Computed values

orthorhombic Zr<sub>2</sub>Ti<sub>2</sub>NbN<sub>5</sub> [Immm], (100) plane strained biaxially by +3%, remaining dimensions unchanged by MACE-MPA-0 (machine-learned potential) => E<sub>strained</sub> − E<sub>unstrained</sub> 33.39 meV per atom, ⟨σ<sub>∥</sub>⟩ (tension positive) 14.99 GPa
trigonal InGa<sub>3</sub>N<sub>3</sub>Sb [P3m1], under biaxial strain of -2.4% in the (0001) plane by GFN1-xTB (tight binding) => E<sub>strained</sub> − E<sub>unstrained</sub> 10.98 meV per atom, ⟨σ<sub>∥</sub>⟩ (tension positive) -5.290 GPa